1. Ag2NiCoF7 (space group Imma): r2SCAN+U NV (300 K) 3e+20 cm⁻³, VB1–VB2 splitting in the spin channel of the VBM 0.01 eV, separation of the valence-band edges of the two spin channels 0.12 eV
2. HfAg4F10 (space group I4/m, #87): DFT-r2SCAN spin wave stiffness D 154 meV Å², Aex 0.62 pJ/m